Computed values

We ran diffusion Monte Carlo on cohesion (with LDA's fixed nodes, against r2SCAN) on trigonal Na2Zr(PO4)2 (P-3) and found that its correction by diffusion Monte Carlo to the cohesive energy is -0.03 eV per atom.